compound & space group & system & functional & remark & result \\
\hline
Mg-Sc-Pt compound MgScPt & P-62m, No. 189 & (10-10)-oriented surface, 6.1 Å thick & HSE06 & - & mean density of states in a window of roughly ±0.2 eV centred on EF 0.575 states/eV per atom \\
Co-Ni-Cu compound Co2NiCu2 & I4mm, No. 107 & (110)-oriented surface, 6.9 Å thick & HSE06 & doubtful: the cells may be in different spin or electronic states, so their differences needn't come from the stated change & mean density of states in a window of roughly ±0.2 eV centred on EF 0.176 states/eV per atom; spin polarization near EF -9.71 %; maximum atom-resolved spin moment 2.152 Bohr magnetons \\
Y-Ni-Al compound YNiAl3 & Pnma, No. 62 & (001)-oriented surface, 15.8 Å thick & HSEsol & - & mean density of states in a window of roughly ±0.2 eV centred on EF 0.329 states/eV per atom \\
Mg4Ag5Sn & P4/mmm & (110) surface, 9.6 Å film & HSE06 & - & mean density of states in a window of roughly ±0.2 eV centred on EF 0.272 states/eV per atom \\
zirconium niobium nickel phosphide ZrNbNiP & P21/m, No. 11 & - & r2SCAN+rVV10 & - & mean density of states in a window of roughly ±0.2 eV centred on EF 0.735 states/eV per atom \\
Zr-Rh-In compound ZrRh5In4 & P4/mmm, No. 123 & (110)-oriented surface, 6.9 Å thick & GGA-PBEsol & - & mean density of states in a window of roughly ±0.2 eV centred on EF 0.581 states/eV per atom \\
yttrium indium oxide Y6In3O2 & I4/mmm, No. 139 & (101)-oriented surface, 9.1 Å thick & MS1 & - & mean density of states in a window of roughly ±0.2 eV centred on EF 0.712 states/eV per atom \\
NiTeS & P3m1, No. 156 & nanosheet, 2 monolayers & r2SCAN+D3(BJ) & - & mean density of states in a window of roughly ±0.2 eV centred on EF 0.425 states/eV per atom \\
Ta-W-Mo compound Ta3WMo2 & P4/mmm, No. 123 & - & r2SCAN+SOC & - & mean density of states in a window of roughly ±0.2 eV centred on EF 0.698 states/eV per atom \\
zirconium molybdenum germanide ZrMoGe & Pnma, No. 62 & (100)-oriented surface, 10.5 Å thick & LDA & - & mean density of states in a window of roughly ±0.2 eV centred on EF 0.678 states/eV per atom \\
Ir-Pt compound Ir2Pt & - & (010) thin film, thickness ~12 Å, Co replacing the outermost Ir atoms & HSE06 & - & mean density of states in a window of roughly ±0.2 eV centred on EF 0.657 states/eV per atom; spin polarization near EF 6.18 %; maximum atom-resolved spin moment 2.541 Bohr magnetons \\
Ti-V-Mo compound TiV6Mo5 & Cmmm, No. 65 & (010)-oriented surface, 19.4 Å thick & HSEsol & - & mean density of states in a window of roughly ±0.2 eV centred on EF 0.793 states/eV per atom \\
Ta-Co compound Ta8Co & I4/mmm, No. 139 & (110)-oriented surface, 13.5 Å thick & N12 & - & mean density of states in a window of roughly ±0.2 eV centred on EF 1.013 states/eV per atom \\
Mg-Sc-Ir-Ga compound MgScIr2Ga2 & P-3m1, No. 164 & (11-20)-oriented surface, 8.7 Å thick & GGA-PBEsol & doubtful & mean density of states in a window of roughly ±0.2 eV centred on EF 0.441 states/eV per atom \\
strontium copper gallium nitride SrCuGaN & P4/nmm, No. 129 & - & HSE06 & doubtful & mean density of states in a window of roughly ±0.2 eV centred on EF 0.218 states/eV per atom \\
FeGaGe & Fddd & (010) surface, 4.3 Å film & GGA-PBEsol & - & mean density of states in a window of roughly ±0.2 eV centred on EF 0.680 states/eV per atom; spin polarization near EF -39.80 %; maximum atom-resolved spin moment 1.861 Bohr magnetons \\